Formula & Symmetry & System & Method & Result \\
\hline
rocksalt HfC & Fm-3m & +1.5% uniaxial strain along [001], other dimensions held & PBEsol & lowest optical phonon frequency at Γ (imaginary shown as negative) 411.6 cm^-1 \\
GaAlB$_2$N$_4$ & P1 & P1 order with 54% unlike pairs & PW91 & energy measured from that of the Cm ordering with an unlike-pair fraction of 54% -49.27 meV atom⁻¹ \\
NaNbO3 & R3c & - & SevenNet-0+D3(BJ) (machine-learned potential) & G$_{VRH}$ 43.88 GPa; E$_{Hill}$ 116.3 GPa; elastic constant C$_{11}$ 193.7 GPa; elastic constant C$_{12}$ 78.11 GPa; elastic constant C$_{13}$ 70.87 GPa; elastic constant C$_{33}$ 175.4 GPa \\
cubic BaCl$_2$ & Fm-3m & - & GW (G₀W₀@PBE) & theoretical band gap 7.71 eV \\